DFT results

r2SCAN+rVV10 run on trigonal Hg3O2(TeO3) (P3m1, #156) finished: density ρ = 9.12 g/cm^3, formation energy with respect to competing phases = 156 meV/atom, energy of cohesion = 2.68 eV atom⁻¹